Calculated properties

NH$_{3}$ adsorbed on the Ru(10-15) surface with 1.8 preadsorbed EtCp ligands per nm², 1.69 nm² cell
functional: rev-vdW-DF2
remark: this method missed its lab check on clean surfaces
E$_{ads}$ (negative if bound): -0.99 eV

MoO$_{2}$I$_{2}$ on I/Mo(110) at an I precoverage of 5.3 atoms/nm², 1.12 nm² cell
functional: RPBE//rev-vdW-DF2
remark: the same calculation in rev-vdW-DF2 missed its lab check on clean surfaces; the layer rearranges into a higher form than its reference, and a lower one may exist
E$_{ads}$ (negative if bound): -0.36 eV